| Compound | Space group | System | Theory | Remark | Result |
|---|---|---|---|---|---|
| isolated system of one neutral beryllium atom and one neutral lanthanum atom | - | CM-frame energies, classical scattering off the repulsive wall of the lowest electronic state found | scalar-relativistic LDA | not checked against measurements | momentum transfer cross-section σmt at a collision energy of 100 eV 2.67 Å²; momentum transfer cross-section σmt at a collision energy of 300 eV 1.42 Å²; momentum transfer cross-section σmt at a collision energy of 1000 eV 0.633 Å²; momentum transfer cross-section σmt at a collision energy of 3000 eV 0.261 Å² |
| monoclinic hafnium(IV) oxide | P2_1/c, no. 14 | Ir at an interstitial site, spin magnetic moments of 2 and 1 μB in charge states +5 and +4, respectively | HISS | an unsure charge correction; such values missed their lab check | vertical luminescence energy for conduction-band electron capture, initial defect charge +5 5.25 eV |
| an O vacancy with added N near the interface of amorphous Al2O3 on amorphous InGaZnO4 | - | 2.5 Å into the amorphous InGaZnO4 from interface 2 | HSE | one site in one model; the glass itself may hold the carrier; includes a wider rearrangement of the stack; this method missed its lab check | ε(+2/-1) − E_VBM, a-InGaZnO4 2.03 eV |
| Ni on the Si site at the (101) twin boundary in MnP-type NiSi | - | with 0.99 solute atoms per square nanometre | r²SCAN | not checked against measurements; a lower structure may exist | segregation energy at the most favorable site relative to the corresponding bulk NiSi site, negative if segregating -0.28 eV |